Within r2SCAN+rVV10, AlMeCl2 adsorbed on hydroxylated monoclinic HfO2(-111), with 2.3 terminal OH and 2.3 bridging OH per nm² (coverage 0.76 per nm², intact) (remark: a bond of the surface opens) is found to have a shortest bond from adsorbate Cl to surface Hf of 2.58 Å, a shortest bond from adsorbate Al to surface O of 1.83 Å, a shortest hydrogen bond (O-H···Cl, from the surface's H to the acceptor) of 2.25 Å, a largest change in Al-Cl bond length on adsorption of 0.271 Å, a largest change in Al-C bond length on adsorption of 0.039 Å and a largest change in C-H bond length on adsorption of 0.006 Å.